First-principles data

| compound | space group | case | method | remark | result |
|---|---|---|---|---|---|
| amorphous ZrSiO4 | - | one H2O molecule, at one cell's bottleneck, in a ring of 4 Zr, 3 Si and 7 O atoms, centred 1.6 Å from the nearest atom of the undisturbed glass, closest contact H to O 1.71 Å, at the transition state | r2SCAN+rVV10 | a learned potential made the glass; for the intact gas, which may also react with the glass | net Bader charge on the molecule -0.02 e; longest molecular bond length 0.990 angstrom; maximum displacement magnitude among the glass matrix atoms 1.09 angstrom; host strain energy 1.03 eV |
| MgZn7Se8 | F-43m | interstitial Si, an ordered alloy | HSE06 hybrid DFT | a lower state may be missing; a further charge may be stable; this method missed its lab check | lowest stable charge state 0.00 e |